We ran r2SCAN+rVV10 on the band of the umbrella of CH3 bonded to Si (2 modes per cell) at the reacting site after the step O-H* + SiMe3(OEt) → O-SiMe2(OEt)* + CH4 on α-cristobalite SiO2(101) surface with 4.9 single silanol groups per nm² (1.6 nm² cell) (remark: not checked against measurements; the product may have lower forms) and found that its infrared intensity per cell for polarization perpendicular to the surface is 41 km/mol.